Within r2SCAN+rVV10//rev-vdW-DF2, the fragmentation of adsorbed SiClCH3 into CH3 and SiCl adspecies on Si-terminated Mo3Si(110) (remark: the same calculation in rev-vdW-DF2 missed its lab check) is found to have an activation energy (Ea) relative to the adsorbed reactant state of 1.28 eV.